Formula  Symmetry  Theory  Result
AgSe₃S₆  No. 5  DFT (PBE)  volume 33.1 Å3/atom
ScBeSi  P63/mmc  DFT (PBE)  magnetic moment 0.00 μ_B/atom